Computed values

With DFT-LDA, we obtain for Fe3CoPtNi [P4mm] (remark: doubtful: it includes the strain energy of another functional's geometry) an E_form of 0.0 eV atom⁻¹.

With MS2, we obtain for Mg2MnSe3 [Imm2] (at 4 GPa) a maximum local spin moment of 4.215 μ_B.